First-principles data

[HSE06] orthorhombic Al6PAs3Sb2 (Pmm2), neutral missing As atom (VAs) (site 2 of 3), calculated in a cell of 24 atoms (remark: doubtful): net spin moment of the cell = 0.000 μB, largest spin moment on one atom = 0.000 μB
[PBE] rutile (titania), Ag atom occupying a Ti lattice site (AgTi), sublattice concentration 1/16: net spin moment of the cell = 1 μB, largest spin moment on one atom = 0.314 μB
[PBEsol] orthorhombic Cd2ZnS3 (Imm2), neutral missing Cd atom (VCd), calculated in a cell of 30 atoms (remark: doubtful: the moment doesn't fit the electron count, so bands are partly filled on this k-mesh): net spin moment of the cell = 1.068 μB, largest spin moment on one atom = 0.141 μB
[LDA] y-yttrium pyrosilicate, Zr atom occupying an Y lattice site (ZrY), sublattice concentration 1/8: net spin moment of the cell = 1 μB, largest spin moment on one atom = 0.714 μB